Simulation summary

Formula & Space group & Method & Average distance from the Sb site to its 6 nearest neighbors [Å] \\
\hline
monoclinic TaSbO$_5$ & Pm & LDA & 1.969 \\